DFT results

PBE0-D3(BJ)//ωB97X-D3(BJ) run on reactant complex of the gas-phase oxygen transfer Ir(hfac)(CO) + N2O → IrO(hfac)(CO) + N2, singlet; hfac: hexafluoroacetylacetonate (remark: not checked against measurements; strong spin-orbit coupling is left out) finished: enthalpy change from the free reactants at 298 K = -150.1 kJ/mol
RPBE//rev-vdW-DF2 run on H abstraction from (CH3)2NNH2* forming CH3N(CH2)NH2* and H* on Ir(111) functionalized with 3.1 acac per nm², 1.61 nm² cell, acac: acetylacetonate (remark: the layer has a lower arrangement that the search missed; the layer rearranges into a higher form than its reference, and a lower one may exist; the search may have missed a lower arrangement of the layer; it binds differently on the clean surface; the clean surface's cell may differ in width) finished: coverage-induced shift of the transition-state energy from its clean-surface value, both relative to the gas phase = 2.36 eV
HSE06 on r2SCAN geometries run on a-In-Zn-O (cation ratio In:Zn = 5:1), O atom (bonded to 3 In; 3.37 Å from the defect) at an O vacancy (charge 0; the missing O was bonded to 3 In; nearest metals In at 1.5 Å, In at 1.9 Å, In at 2.7 Å, In at 2.8 Å and Zn at 2.9 Å) (remark: such values missed their lab check; a learned potential made the glass) finished: C_Q (e²qQ/h) of ¹⁷O = 5.21 MHz
HSE06 on r2SCAN geometries run on a-In-Ga-O (cation ratio In:Ga = 3:1), O atom (bonded to 2 In and 1 Ga; 3.48 Å from the defect) at an O vacancy holding one H (charge +1; as H on metal; the missing O was bonded to 4 In; nearest metals In at 2.0 Å, In at 2.2 Å, In at 2.4 Å, In at 2.6 Å and In at 3.3 Å) (remark: such values missed their lab check; a learned potential made the glass) finished: C_Q (e²qQ/h) of ¹⁷O = 5.65 MHz
DFT-HSE06 run on alpha-quartz SiO2, Cd_Si, charge -1, spin 1/2, about C1 symmetry, nucleus: Cd with 4 O at 2.03 to 2.40 Å, part of the defect, 2.4 Å from the atom with the most spin (remark: the isotropic part lacks core polarization) finished: ¹¹¹Cd principal hyperfine coupling of smallest magnitude = 20.8 MHz, middle-magnitude eigenvalue of the ¹¹¹Cd hyperfine tensor A = 22.2 MHz, ¹¹¹Cd principal hyperfine coupling of largest magnitude = 25.3 MHz
DFT-r2SCAN run on O1 Zn1, S_O-Na_Zn complex, charge +3, C1 but nearly Cs symmetry, local vibrational mode: the 6th highest of 6 found about its light atoms, mostly of atoms other than the defect's S, in a phonon gap (remark: its lab check passed, but had no case like this; further local modes may be missing) finished: harmonic wavenumber ν̃ = 307 cm-1, harmonic vibrational wavenumber after ³²S → ³⁴S isotopic substitution at the S atom of the defect = 306 cm-1
HSE06 on r2SCAN geometries run on amorphous oxide with a metal composition of In:Ga:Zn = 4:1:1, In atom (bonded to 6 O; 3.23 Å from the defect) at an O vacancy with one H 3.7 Å away (charge -1; as H on metal; the missing O was bonded to 4 In; the metals nearest to the vacant site are Ga at 1.7 Å, In at 1.7 Å, In at 1.8 Å, In at 3.2 Å and Zn at 3.6 Å) (remark: such values missed their lab check, which had only other elements; a learned potential made the glass; it may ionize in a larger cell; metals trap two of the electrons, and in HSE06 such forms are almost never as stable as charge +1) finished: ¹¹⁵In NQCC (C_Q) = -194 MHz
DFT-r2SCAN run on a-Ga-Zn-O (cation ratio Ga:Zn = 1:5), Zn atom (bonded to 4 O; 3.84 Å from the defect) at an O vacancy with one H 2.1 Å away (charge -1; as H on metal; the missing O was bonded to 1 Ga and 2 Zn; the metals nearest to the vacant site are Ga at 1.4 Å, Zn at 1.7 Å, Zn at 1.7 Å, Zn at 2.9 Å and Ga at 3.2 Å) (remark: not checked against measurements; a learned potential made the glass; metals trap two of the electrons, and in HSE06 such forms are almost never as stable as charge +1; without the cell's charged background, about 0.2 eV higher per unit of positive charge; with the core hole its sign may differ) finished: initial-state Zn 1s binding energy relative to the average for zinc in the defect-free film = -0.34 eV, initial-state contribution to the Zn 1s binding energy shift, referenced to the same atom with no defect present = -0.01 eV
DFT-r2SCAN run on Ga2O3 in the amorphous phase, O atom (neighbours Ga at 1.92 Å (which has 4 O), Ga at 2.00 Å (4 O), Ga at 2.01 Å (5 O), Ga at 2.34 Å (5 O); 2.07 Å from the defect) at an O vacancy (charge +2; the missing O was bonded to 3 Ga; nearest metals Ga at 1.7 Å, Ga at 2.1 Å, Ga at 2.8 Å, Ga at 3.1 Å and Ga at 3.6 Å) (remark: not checked against measurements; a learned potential made the glass; includes a lasting rearrangement of the glass; without the cell's charged background, about 0.2 eV higher per unit of positive charge; with the core hole its sign may differ) finished: initial-state O 1s binding energy relative to the average for oxygen in the defect-free film = 1.23 eV, initial-state contribution to the O 1s binding energy shift, referenced to the same atom with no defect present = 1.34 eV
rev-vdW-DF2 run on the reaction Ni(Me-amd)2(g) + 1/3 Si3H8(g) → NiSi(s) + 2 CH3NC(CH3)NCH2(g) + 7/3 H2(g), Me-amd: N,N'-dimethylacetamidinate (remark: this method missed its lab check, putting depositions too far uphill) finished: reaction energy (electronic) = 0.58 eV, Gibbs reaction energy at 200 °C, all gases at 1 bar each = -1.62 eV, Gibbs reaction energy at 300 °C, all gases at 1 bar each = -2.00 eV, Gibbs reaction energy at 400 °C, all gases at 1 bar each = -2.38 eV
HSE06 ΔSCF on r2SCAN geometries run on amorphous oxide with a metal composition of In:Ga:Zn = 1:4:1, O atom (neighbours Ga at 1.85 Å (which has 4 O), In at 2.06 Å (4 O), Zn at 2.06 Å (4 O); 3.37 Å from the defect) at an O vacancy (charge +2; the missing O was bonded to 1 In, 1 Ga and 1 Zn; nearest metals Ga at 2.0 Å, Zn at 2.3 Å, In at 2.8 Å, Ga at 3.1 Å and Zn at 3.1 Å) (remark: not checked against measurements; a learned potential made the glass; includes a lasting rearrangement of the glass; without the cell's charged background, about 0.2 eV higher per unit of positive charge) finished: O 1s core-level shift (CLS) from the mean O binding energy in the pristine film = 0.27 eV
rev-vdW-DF2 run on bare AlN(10-10), ordered monolayer of the sulfonic acid C6H6O3S (R-SO3H → RSO3* + H*, R = phenyl, H* on a surface anion) (remark: not checked against measurements; a small difference, which magnifies errors) finished: reaction energy per additional molecule as coverage goes from 2.59 to 3.24 nm⁻² (negative if favourable) = -5.2 eV, reaction energy per additional molecule as coverage goes from 3.24 to 4.32 nm⁻² (negative if favourable) = -2.9 eV
r2SCAN+rVV10 run on clean GaN(10-10) (ε∥ = +1.5%), reaction NH3(g) → NH2* + H* (dissociative adsorption; NH2 goes to the Ga atom and H to the N atom) at two bonded surface atoms (bare Ga and bare N), 1.35 nm² cell (remark: not checked against measurements) finished: energy of adsorption before reaction, with negative values for bound states = -1.62 eV, E(product) − E(separated reactants) = -1.96 eV
HSE06 ΔSCF on r2SCAN+rVV10 geometries run on bare α-Al2O3(0001), surface Al atom (bonded to 5 O; 1.5 Å below the adsorbate-free surface's top heavy atom) beside intact adsorbed dicobalt hexacarbonyl tert-butylacetylene, coverage 0.73 per nm² (remark: its lab check passed, but had no case like this; its calibration, in a metal, may not carry over; a bond of the surface opens) finished: Al 2p3/2 core ionization energy (relative to the vacuum level of the surface with no adsorbate, calibrated using one experimental peak) = 78.67 eV
ωB97M-V/SMD//B3LYP-D4 run on OH⁻-induced Si–H bond rupture in Si(SiH3)3-H (a molecular model of silicon) in aqueous media, no further explicit waters, etchant at 1 mol/L, associative path (remark: this method missed its lab check; no saddle was found, so a constrained structure stands in for it; with so few waters the separated reactants lie too high, so the etchant seems too reactive) finished: ΔE‡_el (separated reactants → TS1, Si-O bond formation) = -6.5 kJ/mol
DD-PBE0 on HSE06 geometries run on As1 Ga1, Ti_i, charge +1, spin 3/2, about Td symmetry, nucleus: As with 4 Ga at 2.46 to 2.53 Å and 1 Ti at 2.85 Å, 2.85 Å from the atom with the most spin, mean of 6 alike finished: CQ(⁷⁵As) = -12.2 MHz, spin-up minus spin-down electron count in the atom's Voronoi cell = 0.086 electrons
DFT-r2SCAN run on amorphous In-Ga oxide (In:Ga = 2:1), In atom (bonded to 5 O; 3.63 Å from the defect) at interstitial H (charge -1; as H on metal; nearest metals In at 1.8 Å, Ga at 2.5 Å, Ga at 2.8 Å, Ga at 2.9 Å and Ga at 3.0 Å) (remark: such values missed their lab check, which had only other elements; a learned potential made the glass; usually not the lowest form at this charge; includes a lasting rearrangement of the glass) finished: ¹¹⁵In NQCC (C_Q) = 207 MHz, quadrupole asymmetry parameter η = 0.76
PBEsol on r2SCAN geometries run on tetragonal N5 Ta4 in I4/m, Zr_Ta, rich limits set by the pure elements or spontaneous vacancies, ignoring other compounds (remark: not checked against measurements) finished: dissolution energy of Zr from bulk Zr (Ta-rich) = -1.09 eV, dissolution energy of Zr from bulk Zr (N-rich) = -3.92 eV
r2SCAN ΔSCF on HSE06 geometries run on nitrided SiO2 film on a 4H-SiC(11-20) substrate, N atom (bonded to 3 Si at 1.75 to 1.77 Å; 5.9 Å from the defect's centre; 0.9 Å into the 4H-SiC from the interface) at interstitial H (charge -1; 3.5 Å into the amorphous SiO2 from the interface) in a stack (remark: atoms' shifts narrowly missed their lab check; one small model of the interface) finished: N 1s CEBE (zero at EV of 4H-SiC, scale calibrated to one measured line) = 396.18 eV
ωB97M-V//ωB97X-D3(BJ) run on gaseous NbPhCl3, name: trichloro(phenyl)niobium (remark: not checked against measurements) finished: EA (adiabatic) = 2.37 eV
LAK on r2SCAN geometries run on a-Ga-Zn-O (cation ratio Ga:Zn = 1:1), Ga atom (bonded to 4 O; 3.05 Å from the defect) at an O vacancy (charge 0; the missing O was bonded to 2 Ga and 1 Zn; nearest metals Ga at 1.7 Å, Zn at 1.9 Å, Ga at 2.9 Å, Ga at 3.0 Å and Ga at 3.6 Å) (remark: such values missed their lab check; a learned potential made the glass; includes a lasting rearrangement of the glass) finished: quadrupole interaction constant C_Q of the ⁷¹Ga nucleus = -18.7 MHz
PBEsol at r2SCAN's lattice run on BN in F-43m, Be on B's site next to Si on B's site, charge 0, Cs symmetry finished: average distance between the defect Si atom and 4 neighboring N atoms = 1.686 Å, average distance between the defect Be atom and 4 neighboring N atoms = 1.646 Å
rev-vdW-DF2 run on (0001) face of 4H-SiC with each surface silicon capped by a single hydrogen atom, band of the antisymmetric C-H stretch of CH3 bonded to N (the highest in wavenumber of 3 such; 3 modes per cell) at the reacting site after the step Si-H* + Hf(NMe2)4 → Si-Hf(NMe2)3* + HNMe2, 1.0 nm² cell (remark: the product may have lower forms) finished: intensity-weighted harmonic frequency ΣI_iω_i/ΣI_i = 3035 cm-1
RPBE run on a single Ru adatom on two layers of pseudomorphic Zn on Cu(100) (remark: the same calculation in r2SCAN+rVV10 missed its lab check on metal adatoms; a lower site may have been missed; the adatom is metastable, as it's lower once it enters or rearranges the surface; the adatom is partly embedded, or the surface buckles under it; the added element's arrangement is assumed) finished: adatom adsorption energy, E_ads = E(slab+atom) − E(slab) − E(atom) = -4.319 eV
r2SCAN+rVV10 on r2SCAN geometries run on an extra Zn atom in amorphous La2O3, Fermi level at mid-gap (remark: not checked against measurements; a learned potential made the glass) finished: ground-state charge state = 2 e
r2SCAN molecular dynamics run on N/Mo(100) at a coverage of 10.1 atoms/nm², recoil ejection of Mo from the surface, kick along the outward normal to the Mo atom, which has 9 Mo-Mo and 4 Mo-N bonds to the surface and lies 0.25 Å below the highest atom, 0.79 nm² cell at 0 K, one trajectory after a recoil of 7.634 eV finished: perpendicular kinetic energy E⊥ of Mo at 176.58 fs = 0.54 eV, perpendicular kinetic energy E⊥ of Mo at 227.11 fs = 0.40 eV
DFT-r2SCAN run on amorphous oxide with a metal composition of In:Ga:Zn = 2:1:2, O atom (bonded to 2 Ga and 1 Zn; 3.43 Å from the defect) at an O vacancy with one H 3.5 Å away (charge -1; as H on metal; the missing O was bonded to 2 In and 1 Zn; the metals nearest to the vacant site are In at 1.6 Å, Zn at 1.7 Å, Zn at 1.8 Å, In at 3.6 Å and Zn at 4.0 Å) (remark: such values missed their lab check; a learned potential made the glass; metals trap two of the electrons, and in HSE06 such forms are almost never as stable as charge +1) finished: C_Q (e²qQ/h) of ¹⁷O = 3.97 MHz, quadrupole asymmetry parameter η = 0.78
PBEsol + Kubo-Greenwood run on cubic Al3 Sc1 in Pm-3m, randomly distributed substitutional S on Al sites, 2.9 per 100 lattice sites, or 4% of the Al sites, atoms at rest, averaged over directions finished: ρ_res = 39.2 micro-ohm cm, specific residual resistivity of the defects ρ0/c = 14 μΩ cm per % of sites
transition-state theory with Eckart tunneling on PBE0-D3(BJ)//ωB97X-D3(BJ) run on gas-phase formation of SiCl3SiF3 and HF from SiF4 and SiHCl3 by silylation (remark: not checked against measurements) finished: log10 k at 100 °C (high-pressure limit, k in cm³ molecule⁻¹ s⁻¹) = -54.1, log10 k at 200 °C (high-pressure limit, k in cm³ molecule⁻¹ s⁻¹) = -45.7, log10 k at 300 °C (high-pressure limit, k in cm³ molecule⁻¹ s⁻¹) = -40.1, log10 k at 400 °C (high-pressure limit, k in cm³ molecule⁻¹ s⁻¹) = -36.2
r2SCAN+rVV10 run on β-Si3N4(0001) terminated with 6.0 NH2 and 6.0 NH groups per nm², reaction N-GaEt2* + NH3 + NH3 → N-GaEt(NH2)* + C2H6 + NH3 (co-reactant's ligand exchange; following N-H* + GaEt3 → N-GaEt2* + C2H6; the grafted Ga is bonded to one N and one NH2 of the surface), 1.50 nm² cell finished: lower bound on the magnitude of the unstable-mode frequency at the transition state = 1133 cm-1
optB86b-vdW on r2SCAN geometries run on RuTi in Pm-3m, Re migration by the vacancy mechanism, on Ru's site, paired with a vacancy of Ru (remark: not checked against measurements; activation energies built on it missed their lab check) finished: activation energy for migration in three dimensions = 4.39 eV, energy of the highest solute–vacancy exchange transition state above the lowest-energy solute–vacancy pair = 4.39 eV
PBEsol on HSE06 geometries run on monoclinic HfO2 in P21/c, Nb on Hf's site next to a vacancy of O, charge -1, spin 1, on the O site with 4 Hf at a mean 2.20 Å, about C1 symmetry, nucleus: Hf with 6 O at 2.07 to 2.20 Å, 3.27 Å from the atom with the most spin (remark: hardly checked against measurements for such a metal; the isotropic part lacks core polarization) finished: A_iso(¹⁷⁷Hf) = -7.26 MHz, ¹⁷⁷Hf anisotropic hyperfine parameter b (A∥ = a + 2b) = 1.31 MHz